DFT results

r²SCAN+rVV10 predicts that 4Hb-TaS2 (space group P6_3/mmc, hexagonal) (remark: the magnetic order is undecided) has a magnetic moment per atom of 0.0 μ_B/atom.
r²SCANh gives Sr8Pt8Te7SeO48 (space group P312, trigonal) a calculated electronic band gap of 3.7 eV.
r²SCAN+rVV10 gives AgCd32Be7Te40 (space group I-4, tetragonal) a magnetic moment per atom of 0.0 μ_B/atom.
r²SCAN+U predicts that double perovskite NiMnSc2O6(111) has a VBM depth below vacuum of 6.3 eV.
DFT (r2SCAN) predicts that Sc2Ir2O7 (space group Fd-3m) has a theoretical density of 8.14 g/cm^3, a decomposition energy (negative if stable) of 87 meV atom⁻¹, a cohesive energy E_c of 6.02 eV/atom and a Fermi-level density of states of 0.23 per eV per atom.
r²SCAN+rVV10 gives Nb2PdTe6 (space group C2/m, monoclinic) a heat of formation of -0.5 eV/atom.
DFT (r2SCAN) gives the (401) surface of V2Ga5 (space group P4/mbm) a work function of 4.6 eV.
DFT (r2SCAN) gives a hydrogen interstitial defect in Co3B (space group Pnma, orthorhombic) a binding energy for single-H insertion of -0.18 eV and a volume change on inserting one H atom of 2.2 Å3.
r²SCAN+rVV10 gives Cu2InGaS4 (space group I-42m, tetragonal) a volume per atom of 20 A^3/atom.
DFT (r2SCAN) predicts that TcBe16Sn15As32 (space group P-4, tetragonal) has a heat of formation of -0.2 eV/atom.
DFT (r2SCAN) gives Gd11BiAl20O48 (space group F222, orthorhombic) (remark: the magnetic order is undecided) a maximum local moment m_max of 6.87 μB, a magnetization of 0.09 T and an energy of the lowest non-ferromagnetic order relative to the ferromagnetic state of -1 meV per magnetic atom.
DFT (PBEsol) predicts that EuPd3B (space group Pm-3m, cubic) has a theoretical density of 10.10 g/cm^3, a decomposition energy (negative if stable) of 128 meV atom⁻¹ and a Fermi-level density of states of 1.27 per eV per atom.
G0W0 with spin-orbit coupling predicts that Ba2YAg5S6 (space group C2/m, monoclinic) has a calculated electronic band gap of 2.4 eV.
r²SCAN+rVV10 predicts that Ag4SnSe5 (space group I4/m) has a minimum swap energy ΔE_swap over pairs of unlike atoms of 0.14 eV.
DFT (r2SCAN) gives Tl2CoF4 (space group I4/mmm, tetragonal) a volume per atom of 17 A^3/atom.
DFT (r2SCAN) gives Ba2Nd2Fe4O11(110) (space group Cmmm, orthorhombic) a γ_surf of 1.1 J m-2.
hybrid DFT (HSE06) predicts that Pb2GeTe2Se2 (space group P2_1/m, monoclinic) has a calculated minimum direct band gap of 0.35 eV.
DFT (r2SCAN) gives Gd8Al7SiO24(100) (space group P-1, triclinic) a γ_surf of 1.5 J m-2.
DFT (r2SCAN) gives CeCuGe(20-23) (space group P6_3/mmc, hexagonal) a γ_surf of 1.2 J m-2.
DFT (r2SCAN) predicts that Lu7Nb8MoC16 (space group P-1) has a bulk modulus K of 232 GPa.
DFT (r2SCAN) predicts that B2 DyAl has a shear modulus of elasticity of 39 GPa and a Young modulus of 98 GPa.
r²SCAN+rVV10 predicts that a neutral missing selenium atom in Tb6HgSe4 (space group Cmcm, orthorhombic) (remark: 4f moments left out) has a vacancy-induced change in total magnetic moment of 0.00 μB.
DFT (r2SCAN) gives CeNiGe (space group P63/mmc) a heat of formation of -0.8 eV/atom.
r²SCAN+rVV10 predicts that Ca2SeCl2 (space group P-3m1) has a volume per atom of 27 A^3/atom.